intermetallic Sr6Ag3AlSn2 in C2, No. 5, under uniaxial strain of +1% in the [001] direction / AM05 / calculated electronic band gap 0.00 eV
GdGa3O6 (gadolinium gallium oxide) in C2/m, No. 12 / SevenNet-0 (machine-learned potential) / GH 52.85 GPa / Hill Young's modulus EH 138.3 GPa / highest zone-center phonon frequency of the computed cell 723.3 1/cm / isotropic Poisson ratio (VRH) 0.308 / vL (polycrystal) 5.667 km s⁻¹ / transverse wave speed cT in a polycrystalline solid 2.985 km s⁻¹
ZnCdGa4O8 (zinc cadmium gallium oxide) in F-43m, No. 216 / DFT (PBEsol) / transverse wave speed cT in a polycrystalline solid 3.195 km s⁻¹ / Debye temperature (elastic) 480.4 K
intermetallic RhCu2Ga in P4/mmm, No. 123 / DFT (r2SCAN) / calculated electronic band gap 0.00 eV